{"formula": "C16H14CdN4O2Se2", "sg": "P2_1/c, #14", "xc": "r²SCAN+rVV10", "electric field gradient Vzz at Cd [×10²¹ V/m²]": 4.15, "ηQ(Cd)": 0.86, "electric field gradient Vzz at O [×10²¹ V/m²]": -18.5, "ηQ(O)": 0.32, "magnitude of e²qQ/h at the O site [MHz]": 11.4, "highest-frequency O NQR line [MHz]": 3.37}
{"formula": "MgPt2Zn3Si2", "sg": "P3m1, #156", "xc": "r2SCAN", "electric field gradient Vzz at Mg [×10²¹ V/m²]": -0.44, "ηQ(Mg)": 0.00, "magnitude of e²qQ/h at the Mg site [MHz]": 2.12, "highest-frequency Mg NQR line [MHz]": 0.637}
{"formula": "Zn4P6N12Se", "sg": "I-43m, #217", "xc": "r2SCAN", "electric field gradient Vzz at Zn [×10²¹ V/m²]": -1.16, "ηQ(Zn)": 0.00, "magnitude of e²qQ/h at the Zn site [MHz]": 3.43, "highest-frequency Zn NQR line [MHz]": 1.03, "electric field gradient Vzz at P [×10²¹ V/m²]": -0.77, "ηQ(P)": 0.00}
{"formula": "ZrMnCu4", "sg": "F-43m", "xc": "r2SCAN", "electric field gradient Vzz at Zr [×10²¹ V/m²]": 0.00, "electric field gradient Vzz at Mn [×10²¹ V/m²]": 0.00, "electric field gradient Vzz at Cu [×10²¹ V/m²]": -3.91, "ηQ(Cu)": 0.00, "magnitude of e²qQ/h at the Cu site [MHz]": 20.8, "highest-frequency Cu NQR line [MHz]": 10.4}
{"formula": "Gd2Ir3Al9", "sg": "Cmcm, #63", "xc": "r2SCAN", "electric field gradient Vzz at Gd [×10²¹ V/m²]": -2.64, "ηQ(Gd)": 0.58, "magnitude of e²qQ/h at the Gd site [MHz]": 81.2, "highest-frequency Gd NQR line [MHz]": 42.8}
{"formula": "Sr3NiIr2O9", "sg": "P-3m1, #164", "xc": "r²SCAN+U", "electric field gradient Vzz at Ni [×10²¹ V/m²]": -0.07, "ηQ(Ni)": 0.00, "magnitude of e²qQ/h at the Ni site [MHz]": 0.280, "highest-frequency Ni NQR line [MHz]": 0.140}
{"formula": "MgMnPd14", "sg": "P4/mmm, #123", "xc": "r2SCAN", "electric field gradient Vzz at Mg [×10²¹ V/m²]": -0.08, "ηQ(Mg)": 0.00, "magnitude of e²qQ/h at the Mg site [MHz]": 0.408, "highest-frequency Mg NQR line [MHz]": 0.122, "electric field gradient Vzz at Mn [×10²¹ V/m²]": -0.18, "ηQ(Mn)": 0.00}
{"formula": "K2S2", "sg": "P63/mmc", "xc": "r²SCAN+rVV10", "electric field gradient Vzz at S [×10²¹ V/m²]": 28.4, "ηQ(S)": 0.00, "magnitude of e²qQ/h at the S site [MHz]": 47.7, "highest-frequency S NQR line [MHz]": 23.9}